Computed values

As4 Cs1 Ni4 Rh4 Zn2 (space group #123) was studied in r²SCAN+rVV10 (remark: the magnetic order is undecided), where its site magnetic moment (max.) equals 0.12 μB, its net magnetization equals 0.02 T, its spin polarization ratio at the Fermi energy (absolute value) equals 8 % and its ferromagnetic stabilization energy relative to the lowest competing magnetic order equals 1 meV per magnetic atom.
Within DFT-HSE06, Na1 Se4 Sn1 Sr4 (space group #81) is found to have a calculated E_g (direct) of 1.16 eV and a calculated E_g^SOC of 0.81 eV.
Within DFT-r2SCAN, spinel GaV2O4 (space group Fd-3m) (face: (1 0 0)) is found to have a surface energy of the most stable (100) termination of 1.17 J m-2.
Within DFT-r2SCAN, Ac3 O7 V1 (space group #173) is found to have an elastic shear modulus of 41 GPa and an E of 109 GPa.
C4 Nb3 Ta2 (space group #12) was studied in DFT-r2SCAN, where its bulk modulus K equals 263 GPa.
Within DFT-r2SCAN, C3 Hf1 Ti1 W1 (space group #44) is found to have an elastic shear modulus of 214 GPa and an E of 519 GPa.
Within r²SCAN+rVV10, the (10-11) surface plane of F3 O3 Se1 Ta1 (space group #143) (remark: may be polar) is found to have an E_surf of 0.61 J m-2.
Within DFT-r2SCAN, HoMo15C8 (space group P1) is found to have an elastic shear modulus of 142 GPa and an E of 365 GPa.